Computed values

gas-phase dissociation Ru(dmbd)(CO) → Ru(CO) + dmbd, dmbd: 2,3-dimethylbutadiene; PBE0-D3(BJ)//ωB97X-D3(BJ) (remark: not checked against measurements); bond dissociation energy D_0 2.67 eV
AlEt3 adsorbed on bare Mo(110), coverage 0.89 per nm², intact; r²SCAN+rVV10 (remark: at best metastable, as a reacted form is lower in r2SCAN+rVV10; some Bader basins are ill defined); net charge of the adsorbed species by Bader partitioning -0.15 e
gaseous IrO(OH)2, name: dihydroxooxoiridium; ωB97M-V//ωB97X-D3(BJ); energy of the relaxed cation relative to the cation at the neutral geometry -0.34 eV
Ru2Si (space group Pnma), stoichiometric crystal; r²SCAN + transition-state theory with r²SCAN vibrations (remark: this method missed its lab check on diffusion in compounds; a lower path may exist); activation energy for net-transport (non-tracer) diffusion of Si along the c axis at 300 °C 3.76 eV; log10 D_Si (cm²/s) at 100 °C, ∥ c, net transport, not tracer -50.9; log10 D_Si (cm²/s) at 300 °C, ∥ c, net transport, not tracer -33.2; log10 D_Si (cm²/s) at 400 °C, ∥ c, net transport, not tracer -28.3; pre-exponential factor of the net-transport (non-tracer) diffusion coefficient of Si along the c axis 0.7 cm²/s; ΔV* for Si diffusion ∥ c (net transport, not tracer) 0.90 atomic volumes
adatom-reconstructed clean Ge(111)-2×2, reaction SiH3CH3(g) → SiH2CH3* + H* (dissociative adsorption; SiH2CH3 goes to the Ge rest atom and H to the Ge adatom) at an adatom and the nearest rest atom (bare Ge and bare Ge), 1.66 nm² surface cell; r²SCAN+rVV10 (remark: this method missed its lab check on barriers; a lower path may exist); E<sub>a</sub> (relative to the adsorbed state) 0.76 eV; E<sub>TS</sub> relative to separated reactants 0.48 eV; reverse activation energy 1.46 eV; overall kinetic barrier (largest cumulative energy climb between any state and a later one) 0.76 eV
Ni-terminated δ-Ni<sub>2</sub>Si(100) with Pt substituted for one Ni atom 4.4 Å below the surface, axes chosen so that b < a < c; rev-vdW-DF2; z(Pt) − z(top atoms of clean surface) -4.34 Å; off-site relaxation distance of platinum 0.08 Å; nearest-neighbor Pt–Si distance 2.42 Å; nearest-neighbor Pt–Ni distance 2.61 Å; q<sub>Bader</sub>(Pt) -0.95 e; maximum atomic displacement d<sub>max</sub> in the host 0.22 Å
a-Ta<sub>2</sub>O<sub>5</sub> functionalized with OH at 4.7 groups/nm², C atom (in C2H6Al; bonded to 3 H and Al; one of 2 alike) of the adsorbed product of the step O-H* + AlMe3 → O-AlMe2* + CH4, θ = 0.79 nm⁻²; r²SCAN+rVV10 (remark: one small patch, and a learned potential made the glass; the surface is metastable, as it has a lower form; the product may have lower forms); distance from C to its nearest bonded H neighbour 1.09 Å; d<sub>max</sub>(C–H) 1.10 Å; interatomic distance between bonded C and Al atoms 1.96 Å; height h above the top non-H atom of the adsorbate-free slab 0.3 Å
amorphous Al2O3 with 7.2 OH per nm², reaction MoCl5 → MoCl4* + Cl* at a full inhibitor layer of dichlorodimethylsilane (bound by SiMe2Cl2 + H* → SiC2H6Cl* + HCl; 3.6 per nm²), 1.11 nm² cell; HSE06-D3(BJ)//r²SCAN+rVV10 (remark: not checked against measurements; a surface atom is drawn up, over an unknown barrier; an inhibitor lifts off the surface, over an unknown barrier; includes a rearrangement of the surface; one patch of a glass that a learned potential made; other bonds change too; the slab has a lower form; the top may be a constrained point on the way into the layer); E<sub>TS</sub> relative to the separated reactants 3.12 eV; ΔE<sub>TS</sub> = E<sub>TS</sub>(with inhibitor) − E<sub>TS</sub>(without inhibitor), best site on each surface 5.08 eV
titanium monosilicide (space group Pnma, #62), Si lattice sites left vacant at random, c = 6.2/100 per lattice site, or 12% relative to Si sites only; DFT-PBEsol; DOS at E<sub>F</sub> 0.72 states/(eV atom)
α-cristobalite SiO2(101) with 4.9 single silanols per nm², etch step (*O)2SiF2 + HF(g) + H2O(g) → (*O)SiF3 + *OH + H2O(g) (HF breaking the Si-O back bond, with H2O as the proton's relay; once the site has reacted with 1 HF), 1.63 nm² cell; r²SCAN+rVV10 (remark: the saddle may be that of another motion); ZPE correction to the activation energy from the adsorbed state 0.02 eV; zero-point vibrational energy correction to the TS energy, with separated reactants as the zero of energy 0.20 eV
H-passivated AlN(0001), except at the reaction site, reaction GaH(g) + NH2* → NH(GaH2)* (insertion in a surface bond) at a surface Al atom, 0.75 ML H coverage, H on an adjacent Al, 1.00 nm² surface cell; transition-state theory on r²SCAN+rVV10 (remark: not checked against measurements; a lower path may exist; the surface rearranged as it relaxed); lg(r/s⁻¹) per free surface site, gas → TS, 1 Torr, 1100 °C 2.5; lg(r/s⁻¹) per free surface site, gas → TS, 1 Torr, 1350 °C 2.6; lg(r/s⁻¹) per free surface site, gas → TS, 1 Torr, 1600 °C 2.7; lg(k/s⁻¹), adsorbed state → TS, at 1100 °C 3.3; lg(k/s⁻¹), adsorbed state → TS, at 1350 °C 4.9; lg(k/s⁻¹), adsorbed state → TS, at 1600 °C 6.1
rutile-phase TiO<sub>2</sub> containing 2 Ga in place of Ti and 1 vacant O site per 8 formula units, (001) film, +2% biaxial misfit strain, most stable of the configurations tested, P1 phase, ideal rutile frame with a ≤ b, mechanically clamped single domain at 0 K; r²SCAN+rVV10 with PBEsol's Born charges and ε∞ (remark: this method missed its lab check; the cell is polar, so this may be a frozen ferroelectric's response; undoped rutile TiO2 comes out much too soft); effective dielectric constant perpendicular to the film plane over a ±1 MV/cm field range 51.5; out-of-plane induced polarization at 1 MV/cm (stiffer sense) 4.43 μC cm⁻²; ESD (1 MV/cm, field normal to film, stiffer sense) 2.20 J/cm³